According to SevenNet-0 (machine-learned potential), the (010) facet of IrNiSi₂ (Pmc2₁) (12.0 Å thick layer) has a surface energy γ of 2.38 J m-2.

At the PET-OMAD-S+D3(BJ) (machine-learned potential) level, the (110) facet of CsCl-type CsBr (15.0 Å thick layer) shows a surface energy γ of 0.31 J m-2.

According to EAM (force field), the (010) facet of CuAl₂ (Cmmm) (5.8 Å thick layer) has a surface energy γ of 1.30 J m-2.

At the DFT-PBEsol level, the (11-20) facet of PbCdSSe (R3m) (6.3 Å thick layer) shows a surface energy γ of 0.33 J m-2.

According to PET-MAD-S 1.6 (machine-learned potential), the (11-20) surface of InGa2Al2Sb5 (R3m) (8.8 Å film) has a surface energy γ of 0.56 J m-2.

According to SevenNet-l3i5 (machine-learned potential), the (100) facet of SrCu₂O₃ (Pmmn) (3.9 Å thick layer) has a surface energy γ of 0.79 J m-2.

At the SevenNet-0 (machine-learned potential) level, the (110) surface of thortveitite-type Mg2As2O7 (C2/m) (15.3 Å film) (remark: doubtful: the cells may differ in a second way, such as a distortion that only some of them made, so their differences needn't come from the stated change) shows a surface energy γ of 0.50 J m-2.

At the DFT-PBE level, the (11-20) facet of VSe (P6₃/mmc) (3.6 Å thick layer) (remark: not the ground state) shows a surface energy γ of 0.31 J m-2.

According to DFT (LDA), the (010) facet of CdSb-type ZnSb (11.7 Å thick layer) has a surface energy γ of 0.60 J m-2.

At the DFT-PBEsol level, the (001) facet of anhydrite-type NaO₄Cl (14.2 Å thick layer) shows a surface energy γ of 0.10 J m-2.

At the DFT (r2SCAN) level, the (110) facet of BeAlB (F-43m) (8.7 Å thick layer) (remark: doubtful: it includes the strain energy of another functional's geometry) shows a surface energy γ of 1.92 J m-2.

According to DFT-PBEsol, the (11-20) facet of alpha-CuGaO₂ (7.4 Å thick layer) has a surface energy γ of 1.13 J m-2.